DFT-r2SCAN gives an O atom (bonded to 2 In and 2 Zn; 2.77 Å from the defect) at two interstitial H from a split H2 (charge 0; as one H on metal and a hydroxyl; the metals nearest to either H are Zn at 1.8 Å, In at 2.0 Å, Zn at 2.5 Å, In at 2.6 Å and In at 2.6 Å) in a-InZnO (In:Zn = 2:1) (remark: not checked against measurements; a learned potential made the glass; with the core hole its sign may differ) an initial-state O 1s binding-energy shift (relative to its element's mean in the defect-free film) of 0.30 eV and an initial-state O 1s binding-energy shift (relative to the same atom without the defect) of 0.15 eV.